Relaxed structures from a DFT study of a Si vacancy near the interface of nitrided SiO2 on Si(110)

They can include metastable forms and reference structures, such as a clean host or a free molecule. Learned potentials proposed many of the starting structures, and made any amorphous part.

A periodic cell (H4N8O68Si154, charge -1, net moment 1 μB), relaxed in HSE06:
234
Lattice="10.8886 0 0 0 11.5491 0 -0.726 -0.4287 31.4864" pbc="T T T"
Si 1.341 7.784 0.568
Si 2.55 5.657 0.71
Si 7.744 1.771 0.886
Si 2.831 9.536 0.916
Si 7.993 5.517 0.973
Si 6.707 7.497 0.962
Si 6.545 11.33 0.953
Si 1.282 11.36 1.018
Si 2.391 1.901 1.093
Si 1.104 3.863 1.112
Si 7.986 9.46 1.077
Si 6.521 3.711 1.193
Si 10.809 7.624 2.637
Si 9.337 1.786 2.715
Si 3.848 5.721 2.765
Si 9.383 5.721 2.848
Si 5.329 7.543 2.877
Si 3.987 9.479 2.927
Si 9.39 9.506 2.939
Si 5.243 11.433 2.906
Si 10.758 11.43 2.907
Si 3.822 1.784 2.971
Si 5.13 3.751 3.014
Si 10.633 3.755 2.958
Si 8.008 1.818 4.7
Si 2.518 5.682 4.724
Si 1.166 7.599 4.686
Si 1.177 3.735 4.819
Si 6.644 3.757 4.805
Si 8.013 5.692 4.779
Si 6.644 7.585 4.813
Si 2.542 9.5 4.782
Si 8.007 9.506 4.835
Si 1.183 11.433 4.847
Si 6.657 11.447 4.786
Si 2.524 1.805 4.895
Si 9.353 1.825 6.663
Si 10.721 3.747 6.735
Si 5.29 3.755 6.725
Si 3.902 5.669 6.667
Si 9.363 5.671 6.71
Si 5.266 7.592 6.708
Si 10.718 7.598 6.66
Si 3.913 9.519 6.703
Si 5.289 11.439 6.718
Si 10.703 11.439 6.744
Si 3.936 1.822 6.764
Si 9.35 9.513 6.756
Si 1.203 -0.097 8.643
Si 7.996 1.824 8.604
Si 1.208 3.744 8.641
Si 6.64 3.755 8.639
Si 2.563 5.673 8.622
Si 8.004 5.678 8.636
Si 1.201 7.596 8.598
Si 6.627 7.591 8.628
Si 2.559 9.526 8.628
Si 6.639 -0.107 8.656
Si 2.574 1.82 8.679
Si 7.993 9.513 8.672
Si 9.374 1.826 10.525
Si 5.274 3.754 10.549
Si -0.145 7.599 10.549
Si 5.268 7.598 10.539
Si -0.155 -0.096 10.555
Si 5.293 -0.106 10.601
Si 3.926 1.818 10.608
Si -0.15 3.749 10.553
Si 3.905 5.673 10.577
Si 9.378 5.676 10.554
Si 3.914 9.527 10.558
Si 9.384 9.525 10.574
Si 6.656 3.749 12.436
Si 6.671 7.623 12.417
Si 1.188 -0.099 12.485
Si 6.679 -0.101 12.529
Si 2.56 1.817 12.532
Si 8.018 1.835 12.45
Si 1.19 3.747 12.486
Si 2.559 5.671 12.535
Si 8.012 5.686 12.473
Si 1.201 7.594 12.496
Si 2.555 9.532 12.484
Si 8.047 9.516 12.507
Si 5.272 3.746 14.317
Si 5.325 7.644 14.311
Si -0.224 -0.108 14.369
Si 9.348 1.835 14.389
Si -0.151 3.767 14.411
Si 3.995 5.717 14.428
Si 9.356 5.671 14.414
Si 3.949 9.563 14.383
Si 5.328 -0.095 14.479
Si 3.926 1.808 14.464
Si -0.091 7.547 14.478
Si 9.395 9.472 14.452
Si 6.584 3.706 16.231
Si 1.4 3.978 16.171
Si 1.088 -0.071 16.288
Si 7.958 1.813 16.299
Si 2.401 1.87 16.287
Si 7.895 5.671 16.287
Si 1.494 7.534 16.29
Si 6.613 7.632 16.262
Si 2.527 9.633 16.253
Si 8.059 9.491 16.403
Si 6.645 -0.162 16.479
Si 3.186 5.832 16.633
O 3.815 4.699 17.726
Si 4.828 7.43 17.758
Si -0.063 3.826 17.949
Si 5.037 3.642 17.997
Si 9.483 5.722 17.986
Si 9.391 1.945 18.136
Si 0.061 7.522 18.107
Si 3.704 1.667 18.207
Si 3.751 9.405 18.227
Si 5.096 -0.147 18.341
Si -0.259 -0.034 18.252
Si 9.52 9.407 18.287
O 6.027 4.076 19.249
O 0.909 4.053 19.28
O 5.439 7.113 19.272
H 8.569 2.07 19.375
O 2.732 8.937 19.47
O 0.664 0.202 19.595
O 9.095 5.891 19.603
O 8.638 9.121 19.655
N 0.654 7.095 19.756
O 5.609 0.384 19.875
N 3.11 1.326 19.881
Si 1.824 8.091 20.535
Si 1.596 1.031 20.606
Si 10.245 6.339 20.676
Si 4.559 1.235 20.82
Si 5.755 7.058 20.843
Si 0.98 3.924 20.883
Si 5.851 4.009 20.863
Si 3.365 5.686 20.989
O 4.856 2.789 21.141
O 7.304 7.317 21.09
Si 8.437 8.46 21.115
O 0.83 2.346 21.202
O 2.435 4.423 21.424
N 5.102 5.506 21.369
O 1.06 9.237 21.408
O 7.244 3.511 21.569
N -0.275 4.9 21.578
O 9.695 7.558 21.61
N 2.772 7.174 21.7
O 5.119 8.264 21.741
O 1.88 0.145 21.919
O 8.118 9.703 22.087
O 8.181 0.88 22.242
O 4.625 0.591 22.3
Si 1.709 10.221 22.505
Si 7.738 2.409 22.677
Si 3.822 8.151 22.697
O 3.138 9.593 22.931
Si 8 10.992 23.032
Si 9.944 4.504 23.117
O 9.094 3.106 23.257
O 8.93 5.655 23.63
Si 5.487 0.738 23.658
O 6.437 2.096 23.656
O 6.535 11.047 23.734
O 0.778 10.324 23.791
O 0.386 4.444 24.06
O 4.257 7.655 24.184
O 9.101 10.805 24.193
O 6.718 6.829 24.518
O 4.415 0.667 24.885
Si 8.106 6.109 24.948
Si -0.355 10.561 24.876
Si 5.292 7.017 25.249
Si 0.859 5.144 25.427
O 0.726 6.778 25.424
O -0.013 0.348 25.734
O 4.705 5.588 25.665
O 8.987 7.206 25.736
O 2.331 4.597 25.836
H 7.804 4.952 25.8
O -0.322 9.256 25.843
Si -0.434 7.677 26.174
Si 4.138 -0.054 26.306
O 5.027 10.174 26.354
O -0.275 4.701 26.496
Si 3.768 4.715 26.609
O 5.513 7.762 26.687
O 2.627 11.022 26.715
O 4.647 3.366 26.85
Si -0.454 0.75 27.232
O 8.947 0.119 27.404
O 4.66 0.886 27.498
O -0.46 2.328 27.504
Si 5.62 9.173 27.455
O 7.15 9.62 27.718
O -0.311 7.455 27.773
Si -0.208 3.877 27.863
Si 4.839 2.353 28.101
O 3.501 5.352 28.078
Si 1.904 10.7 28.144
O 0.614 0.103 28.27
O 1.488 9.16 28.409
Si 8.194 10.641 28.395
O 1.241 4.12 28.515
O 9.588 4.493 28.883
O 4.793 9.195 28.878
O 6.202 2.294 28.975
Si 0.667 7.87 28.985
O 3.654 2.763 29.1
Si 2.279 5.197 29.139
O 9.347 9.743 29.073
O 1.697 6.681 29.28
O 2.957 11.025 29.348
O 7.419 -0.005 29.485
O 8.592 2.373 29.843
Si 7.236 1.525 29.993
Si 3.992 9.984 30.066
Si 9.131 3.826 30.279
H 2.741 0.993 30.534
N -0.105 8.034 30.533
Si 9.686 9.356 30.598
Si 3.451 3.129 30.658
N 2.641 4.659 30.729
O 8.084 4.795 31.037
O 4.979 10.845 31.006
O 3.114 9.048 31.064
N 2.665 1.742 31.214
O -0.494 3.521 31.209
H 5.117 7.112 31.234
O 4.892 3.389 31.316
O 8.297 8.959 31.291
O -0.536 10.671 31.282

A periodic cell (H4N8O68Si154, charge -2), relaxed in HSE06:
234
Lattice="10.8886 0 0 0 11.5491 0 -0.726 -0.4287 31.4864" pbc="T T T"
Si 1.339 7.781 0.562
Si 2.546 5.651 0.711
Si 7.745 1.76 0.883
Si 2.836 9.528 0.908
Si 7.995 5.502 0.983
Si 6.71 7.483 0.97
Si 6.548 11.317 0.954
Si 1.284 11.352 1.022
Si 2.396 1.892 1.1
Si 1.103 3.851 1.118
Si 7.989 9.447 1.082
Si 6.518 3.698 1.193
Si 10.812 7.607 2.641
Si 9.337 1.767 2.718
Si 3.846 5.702 2.767
Si 9.383 5.702 2.857
Si 5.331 7.522 2.884
Si 3.988 9.458 2.924
Si 9.391 9.486 2.946
Si 5.247 11.412 2.909
Si 10.76 11.411 2.913
Si 3.825 1.763 2.977
Si 5.131 3.732 3.017
Si 10.635 3.735 2.965
Si 8.009 1.79 4.706
Si 2.52 5.654 4.729
Si 1.167 7.572 4.693
Si 1.178 3.708 4.828
Si 6.644 3.73 4.812
Si 8.015 5.665 4.792
Si 6.643 7.558 4.825
Si 2.546 9.473 4.785
Si 8.01 9.478 4.847
Si 6.658 11.417 4.794
Si 2.527 1.776 4.902
Si 1.184 11.405 4.856
Si 9.355 1.789 6.671
Si 5.291 3.721 6.734
Si 10.725 3.71 6.747
Si 3.9 5.635 6.675
Si 9.365 5.635 6.723
Si 5.267 7.557 6.722
Si 10.722 7.562 6.673
Si 3.911 9.483 6.713
Si 5.29 11.403 6.728
Si 3.937 1.787 6.774
Si 9.352 9.477 6.771
Si 10.707 11.403 6.756
Si 7.999 1.781 8.614
Si 6.645 3.712 8.646
Si 2.567 5.629 8.633
Si 1.199 7.55 8.618
Si 6.627 7.549 8.647
Si 2.555 9.481 8.639
Si 2.58 1.776 8.695
Si 1.21 3.701 8.657
Si 8.006 5.637 8.652
Si 7.996 9.469 8.691
Si 1.201 11.41 8.662
Si 6.641 11.397 8.668
Si 9.366 1.782 10.543
Si -0.161 -0.142 10.576
Si 3.938 1.767 10.623
Si -0.149 3.702 10.57
Si 5.282 3.708 10.555
Si 3.904 5.618 10.591
Si 9.374 5.626 10.575
Si -0.146 7.548 10.577
Si 5.272 7.543 10.562
Si 3.911 9.469 10.569
Si 9.383 9.472 10.601
Si 5.296 11.377 10.614
Si 1.192 -0.143 12.5
Si 2.553 1.779 12.533
Si 7.981 1.774 12.455
Si 1.191 3.715 12.504
Si 6.628 3.707 12.469
Si 8.01 5.633 12.499
Si 1.226 7.52 12.512
Si 6.659 7.559 12.459
Si 2.551 9.479 12.496
Si 6.683 11.369 12.547
Si 2.606 5.619 12.573
Si 8.073 9.428 12.558
Si 5.173 3.783 14.304
Si 5.255 7.526 14.322
Si -0.217 -0.172 14.391
Si 9.31 1.759 14.382
Si -0.184 3.658 14.411
Si 9.382 5.598 14.431
Si 3.961 9.498 14.383
Si 5.299 -0.131 14.473
Si 3.906 1.786 14.469
Si 9.484 9.369 14.492
Si 3.795 5.681 14.63
Si 0.042 7.399 14.561
Si 1.36 3.937 16.132
Si 6.523 3.728 16.18
Si 6.666 7.641 16.195
Si 1.101 -0.195 16.312
Si 2.324 1.813 16.255
Si 7.909 1.822 16.288
Si 7.898 5.653 16.291
Si 2.55 9.483 16.258
Si 1.712 7.265 16.433
Si 8.086 9.499 16.394
Si 6.634 -0.16 16.457
Si 3.482 5.895 17.615
Si -0.105 3.786 17.927
Si 4.906 3.87 17.874
Si 5.103 7.605 17.895
Si 9.468 5.708 18.013
Si 9.342 1.915 18.129
Si 0.078 7.496 18.076
Si 3.654 1.809 18.157
Si 3.796 9.484 18.224
Si -0.275 -0.051 18.258
Si 5.078 -0.018 18.307
Si 9.514 9.377 18.301
O 5.94 4.2 19.164
O 0.881 4.004 19.26
O 3.194 5.911 19.297
H 8.501 1.964 19.363
O 5.814 7.395 19.371
O 2.739 9.007 19.438
O 0.629 0.274 19.605
O 9.083 5.941 19.634
N 0.632 7.148 19.749
O 8.645 9.035 19.676
O 5.602 0.482 19.848
N 3.092 1.413 19.84
Si 1.823 8.147 20.482
Si 1.595 1.089 20.593
Si 10.263 6.387 20.68
Si 4.541 1.328 20.776
Si 5.834 4.097 20.776
Si 1.003 3.963 20.861
Si 3.383 5.761 20.892
Si 5.849 7.153 20.95
O 4.845 2.88 21.093
Si 8.498 8.479 21.185
O 0.872 2.398 21.258
O 2.459 4.508 21.349
N 5.102 5.599 21.301
O 7.368 7.346 21.39
O 1.062 9.287 21.368
O 7.227 3.578 21.488
N -0.246 4.942 21.572
N 2.795 7.228 21.62
O 9.772 7.594 21.664
O 5.132 8.34 21.808
O 1.92 0.174 21.882
O 8.221 9.791 22.082
O 8.178 0.954 22.203
O 4.596 0.682 22.263
Si 1.695 10.262 22.473
Si 7.715 2.484 22.61
Si 3.791 8.173 22.686
O 3.087 9.6 22.966
Si 8.01 11.076 23.008
Si 9.95 4.548 23.092
O 9.063 3.172 23.214
Si 5.475 0.803 23.607
O 6.42 2.165 23.6
O 8.948 5.704 23.628
O 0.713 10.398 23.723
O 6.523 11.111 23.666
O 0.373 4.453 24.065
O 4.205 7.634 24.175
O 9.063 10.917 24.224
O 6.699 6.851 24.503
Si -0.378 10.614 24.85
O 4.425 0.703 24.86
Si 8.096 6.144 24.927
Si 5.268 7.027 25.228
Si 0.845 5.165 25.423
O 0.703 6.799 25.409
O 0.008 0.372 25.735
O 4.711 5.592 25.667
O 8.962 7.243 25.734
O 2.321 4.629 25.837
H 7.799 4.983 25.777
O -0.333 9.287 25.793
Si -0.45 7.713 26.149
Si 4.152 -0.03 26.276
O 5.05 10.203 26.325
O -0.278 4.723 26.507
Si 3.762 4.729 26.606
O 5.49 7.783 26.663
O 2.645 11.031 26.699
O 4.632 3.374 26.846
Si -0.444 0.761 27.23
O 8.962 0.12 27.4
Si 5.62 9.191 27.429
O 4.665 0.898 27.48
O -0.463 2.339 27.506
O 7.155 9.623 27.702
O -0.316 7.501 27.751
Si -0.206 3.887 27.865
Si 4.834 2.361 28.095
O 3.505 5.359 28.081
Si 1.92 10.711 28.129
O 0.631 0.116 28.264
O 1.501 9.171 28.398
Si 8.194 10.646 28.384
O 1.248 4.116 28.51
O 9.599 4.498 28.897
O 4.793 9.212 28.853
O 6.196 2.303 28.97
Si 0.666 7.885 28.969
O 3.649 2.761 29.098
Si 2.278 5.2 29.135
O 9.342 9.751 29.076
O 1.683 6.68 29.255
O 2.968 11.037 29.339
O 7.407 0.001 29.463
O 8.585 2.373 29.829
Si 7.228 1.527 29.986
Si 3.995 9.986 30.055
Si 9.134 3.817 30.284
H 2.736 0.997 30.529
N -0.102 8.039 30.521
Si 9.686 9.357 30.598
Si 3.446 3.13 30.657
N 2.638 4.661 30.725
O 8.089 4.784 31.045
O 3.112 9.047 31.046
O 4.986 10.833 31.002
N 2.66 1.742 31.213
O -0.495 3.491 31.212
H 5.123 7.098 31.24
O 4.888 3.388 31.315
O 8.3 8.951 31.292
O -0.536 10.67 31.283

A periodic cell (H4N8O68Si154, charge -2), relaxed in HSE06:
234
Lattice="10.8886 0 0 0 11.5491 0 -0.726 -0.4287 31.4864" pbc="T T T"
Si 1.312 7.781 0.565
Si 2.518 5.651 0.718
Si 7.714 1.763 0.894
Si 2.799 9.538 0.911
Si 7.951 5.511 0.961
Si 6.664 7.493 0.974
Si 6.514 11.321 0.954
Si 1.235 11.354 1.032
Si 2.337 1.897 1.104
Si 1.058 3.867 1.115
Si 7.956 9.45 1.076
Si 6.481 3.701 1.194
Si 10.764 7.62 2.637
Si 9.289 1.785 2.734
Si 3.804 5.719 2.781
Si 9.325 5.721 2.85
Si 5.283 7.543 2.894
Si 3.939 9.479 2.931
Si 9.34 9.499 2.95
Si 5.197 11.432 2.901
Si 10.706 11.425 2.922
Si 3.773 1.784 2.978
Si 5.088 3.75 3.021
Si 10.582 3.759 2.96
Si 7.948 1.821 4.716
Si 2.468 5.681 4.747
Si 1.111 7.596 4.69
Si 1.121 3.739 4.825
Si 6.579 3.759 4.832
Si 7.951 5.693 4.79
Si 6.578 7.585 4.845
Si 2.486 9.5 4.787
Si 7.946 9.505 4.848
Si 6.596 11.448 4.794
Si 2.467 1.806 4.902
Si 1.124 11.433 4.865
Si 9.286 1.832 6.683
Si 10.659 3.752 6.739
Si 3.826 5.673 6.717
Si 9.296 5.673 6.721
Si 5.196 7.593 6.748
Si 10.655 7.598 6.661
Si 3.839 9.522 6.72
Si 5.216 11.443 6.723
Si 3.86 1.825 6.784
Si 5.218 3.76 6.758
Si 9.283 9.512 6.773
Si 10.634 11.441 6.762
Si 7.918 1.834 8.621
Si 1.12 7.596 8.607
Si 2.475 9.529 8.644
Si 1.107 -0.094 8.68
Si 6.567 -0.101 8.658
Si 2.486 1.825 8.699
Si 1.129 3.756 8.653
Si 6.56 3.767 8.681
Si 2.493 5.679 8.691
Si 7.934 5.682 8.651
Si 6.549 7.587 8.681
Si 7.912 9.514 8.687
Si -0.239 7.609 10.546
Si 5.211 -0.099 10.593
Si 10.623 -0.092 10.6
Si 3.863 1.835 10.611
Si 9.267 1.852 10.56
Si -0.237 3.758 10.557
Si 5.187 3.785 10.598
Si 9.28 5.684 10.585
Si 5.187 7.58 10.607
Si 3.853 9.521 10.557
Si 9.267 9.512 10.612
Si 3.791 5.683 10.7
Si 1.149 3.777 12.447
Si 1.174 -0.09 12.469
Si 6.604 -0.09 12.509
Si 2.519 1.84 12.54
Si 7.872 1.886 12.473
Si 7.889 5.694 12.505
Si 1.143 7.588 12.453
Si 2.515 9.521 12.482
Si 7.891 9.484 12.542
Si 6.455 3.814 12.568
Si 6.463 7.571 12.585
Si 2.505 5.688 12.744
Si -0.221 -0.088 14.344
Si 9.301 1.814 14.33
Si -0.238 3.735 14.321
Si 9.332 5.684 14.375
Si -0.182 7.612 14.394
Si 9.349 9.534 14.401
Si 3.958 9.553 14.36
Si 5.305 -0.095 14.468
Si 3.93 1.816 14.459
Si 4.99 3.918 14.479
Si 5.049 7.47 14.526
Si 3.213 5.686 15.319
Si 1.425 3.953 15.946
Si 1.532 7.479 16.024
Si 6.615 3.708 16.14
Si 6.723 7.695 16.187
Si 2.512 9.604 16.176
Si 1.093 -0.085 16.286
Si 7.985 1.824 16.259
Si 2.415 1.858 16.259
Si 7.923 5.682 16.264
Si 8.124 9.554 16.391
Si 6.662 -0.131 16.455
Si 4.055 5.678 17.692
Si 0.047 3.88 17.84
Si 9.537 5.74 17.943
Si 5.26 7.638 17.936
Si 9.486 1.988 18.042
Si 5.288 3.732 18.014
Si 0.184 7.482 17.975
Si 3.798 9.439 18.12
Si 3.766 1.819 18.175
Si 5.104 -0.063 18.285
Si -0.213 -0.016 18.257
Si 9.621 9.387 18.252
O 0.972 4.006 19.215
O 3.263 5.84 19.185
H 8.729 2.221 19.307
O 6.382 3.97 19.263
O 2.779 9.005 19.37
O 5.87 7.636 19.465
O 0.733 0.271 19.581
O 9.181 5.923 19.576
O 8.773 8.994 19.628
N 0.731 7.126 19.662
O 5.644 0.409 19.837
N 3.189 1.434 19.858
Si 1.907 8.127 20.424
Si 1.692 1.075 20.585
Si 10.365 6.362 20.616
Si 4.64 1.306 20.784
Si 1.095 3.949 20.82
Si 6.024 4.047 20.833
Si 3.498 5.725 20.788
Si 5.958 7.162 20.986
O 4.989 2.853 21.099
Si 8.615 8.453 21.141
O 0.959 2.389 21.23
N 5.225 5.571 21.184
O 2.562 4.495 21.283
O 1.149 9.243 21.344
O 7.497 7.309 21.375
N -0.162 4.92 21.532
N 2.927 7.204 21.522
O 9.895 7.57 21.61
O 7.346 3.596 21.678
O 2.003 0.135 21.863
O 5.27 8.266 21.962
O 8.318 9.77 22.026
O 8.272 0.924 22.241
O 4.691 0.676 22.278
Si 1.765 10.223 22.457
Si 7.84 2.441 22.72
Si 3.853 8.107 22.701
O 3.143 9.536 22.962
Si 8.081 11.021 22.995
Si 10.037 4.535 23.07
O 9.218 3.12 23.274
Si 5.561 0.754 23.633
O 8.992 5.67 23.581
O 6.588 11.041 23.643
O 6.538 2.094 23.693
O 0.774 10.38 23.702
O 0.466 4.5 24.034
O 4.19 7.537 24.201
O 9.116 10.833 24.218
O 6.723 6.806 24.498
Si -0.315 10.585 24.838
O 4.489 0.655 24.866
Si 8.147 6.122 24.887
Si 5.297 6.975 25.243
Si 0.894 5.16 25.428
O 0.766 6.793 25.441
O 0.024 0.361 25.717
O 4.771 5.538 25.713
O 9.017 7.242 25.666
H 7.878 4.965 25.75
O -0.254 9.272 25.796
O 2.359 4.609 25.853
Si -0.411 7.701 26.145
Si 4.167 -0.063 26.281
O 5.029 10.148 26.33
O -0.258 4.696 26.472
Si 3.789 4.697 26.638
O 5.524 7.748 26.669
O 2.645 11.028 26.687
O 4.633 3.329 26.873
Si -0.445 0.747 27.211
O 8.962 0.1 27.381
Si 5.617 9.157 27.442
O 4.687 0.856 27.492
O -0.473 2.326 27.49
O -0.331 7.486 27.75
O 7.143 9.621 27.711
Si -0.218 3.877 27.845
Si 4.822 2.318 28.121
O 3.511 5.329 28.108
Si 1.915 10.699 28.115
O 0.627 0.105 28.247
O 1.489 9.161 28.39
Si 8.192 10.641 28.381
O 1.228 4.116 28.505
O 9.57 4.49 28.861
O 4.781 9.181 28.862
O 6.176 2.283 29.004
Si 0.652 7.879 28.968
O 3.62 2.713 29.106
Si 2.261 5.192 29.141
O 9.335 9.74 29.07
O 1.676 6.677 29.248
O 2.962 11.024 29.323
O 7.423 0 29.469
O 8.572 2.378 29.839
Si 7.226 1.518 30.007
Si 3.979 9.974 30.053
Si 9.106 3.837 30.265
H 2.679 0.979 30.537
N -0.121 8.033 30.517
Si 9.66 9.347 30.597
Si 3.404 3.106 30.66
N 2.605 4.646 30.73
O 8.049 4.798 31.021
O 4.971 10.831 30.99
O 3.081 9.058 31.052
N 2.603 1.729 31.216
O -0.519 3.543 31.198
O 4.843 3.363 31.322
H 5.067 7.117 31.25
O 8.27 8.941 31.287
O -0.575 10.663 31.288
